Simulation summary

CrZn<sub>3</sub> (I4/mmm) | HISS | computed band gap: 0.0 eV
SeO<sub>3</sub> (P-42<sub>1</sub>c), at 2 GPa | HSEsol | computed band gap: 4.2 eV
NbV<sub>4</sub>Ni (F-43m) | r²SCAN | computed band gap: 0.0 eV
ordered HfTe<sub>0.25</sub>Se<sub>0.75</sub> (C2) | r²SCAN | computed band gap: 0.0 eV
NbSi<sub>3</sub>C<sub>4</sub> (R3m) | GFN1-xTB (tight binding) | computed band gap: 0.0 eV
Mg2GdAg (I4/mmm) | HSEsol | computed band gap: 0.0 eV
Ta<sub>4</sub>FeZn (P4/mmm) | HSE | computed band gap: 0.0 eV
Sc<sub>4</sub>PdNi<sub>3</sub> (R-3m), -3% (0001) biaxial strain | HSE | computed band gap: 0.0 eV
Cs<sub>2</sub>NiTe<sub>2</sub> (C2/m) | HSE | computed band gap: 1.5 eV
Ca4Bi4O8IBr3 (Cm), -1.5% biaxial strain in the (010) plane, other dimensions held | HSE | computed band gap: 4.1 eV
SbSO (I4/mmm), at 6 GPa | LDA+SOC | computed band gap: 0.0 eV
PbGeSeO<sub>6</sub> (P312), -1.5% [0001] uniaxial strain | HSE | computed band gap: 3.2 eV
Pt<sub>5</sub>O<sub>8</sub> (F-43m), with the lattice vectors of Ni<sub>5</sub>O<sub>8</sub> | optB88-vdW | computed band gap: 0.0 eV
MgCl<sub>2</sub>, freestanding sheet, biaxial in-plane strain ε = -0.5% | WC | computed band gap: 6.3 eV
AsNO (Cc), with the lattice vectors of PNO | r²SCAN | computed band gap: 3.2 eV
TiWAl10 (P312), +1.5% biaxial strain in the (0001) plane, other dimensions held | GGA-PBEsol | computed band gap: 0.0 eV
NpN (Fm-3m) | r2SCAN+SOC | computed band gap: 0.0 eV [experiment: band gap = 0 eV (NaCl type, metallic, no gap)]
CrGa (Fd-3m), with the lattice vectors of CrAl | GGA-PBEsol | computed band gap: 0.0 eV
C2H8ClN5O (P-1), -3% uniaxial strain along [001] | HSE06+D3(BJ) | computed band gap: 5.9 eV
Ca3SiO5 (I4/mcm) | HSE | computed band gap: 5.7 eV
RbMgCuTe<sub>2</sub> (I-4m2), +2% [110] uniaxial strain | DD-RSH-CAM | computed band gap: 3.1 eV
VWB<sub>4</sub> (Pmmm), +2% strain along the [100] axis, no transverse cell relaxation | HISS+SOC | computed band gap: 0.0 eV
YAl<sub>5</sub>B<sub>2</sub>N<sub>8</sub> (P3m1) | HSE | computed band gap: 2.8 eV
AlRhCu<sub>2</sub>Ni<sub>2</sub> (Imm2) | r²SCAN | computed band gap: 0.0 eV